First-principles data

Zn8AgMg3 (P3m1, No. 156), neutral zinc vacancy (site 2 of 4), vs. pure elements, 36 atoms/cell
functional: SevenNet-l3i5 (machine-learned potential)
formation energy: 0.41 eV

BeLiN (P21/c, No. 14), (001) surface, 9.4 Å thick
functional: r²SCAN
ionization energy: 5.08 eV

WMnFeAl (F-43m), (110) surface, 10.3 Å film
functional: SOGGA
magnetic moment: 0.33 μB per atom

Al3InAs3Sb (R3m, No. 160), (11-20) surface, 10.4 Å thick
functional: HSE
surface energy: 0.61 J/m²

Ga2Se3 (C2/m, No. 12), 2D form, layer count 2
functional: rVV10
electron effective mass: 0.15 electron masses

La5Se4S (I4/mmm, No. 139), (100) surface, 8.5 Å thick
functional: HISS
calculated band gap: 0.00 eV

Sn5SSe4 (I4/mmm, No. 139), (001) surface, 14.8 Å thick
functional: DFT-LDA
remark: doubtful: the gap is so narrow that the bands may be crossed or inverted
calculated smallest direct gap: 0.138 eV

Y3PSb2 (I4/mmm, No. 139), (100) surface, 8.4 Å thick
functional: r²SCAN+rVV10+SOC
remark: doubtful: it includes the strain energy of another functional's geometry
surface energy: 1.28 J/m²

WCo3 (Pmmn)
functional: HSE
magnetic moment: 0.91 μB per atom

SnPtLu (P31m, No. 157), neutral lutetium vacancy, 27-atom supercell
functional: HSE
density of states within about 0.4 eV of the Fermi level: 0.364 states/eV per atom

Pd3Co (I4/mmm, No. 139), (100) surface, 5.7 Å thick
functional: DFT-LDA
work function: 5.25 eV

Ag7Al (Fm-3m), neutral Al vacancy, 32-atom cell
functional: GGA-PBEsol
density of states within about 0.4 eV of the Fermi level: 0.273 states/eV per atom